Calculated properties

According to GGA-PBEsol, a neutral F interstitial in Ga2ScN3 (P63mc) (48-atom cell, from the pure elements) (remark: doubtful: it includes the strain energy of another functional's geometry) has a defect formation energy of -1.31 eV.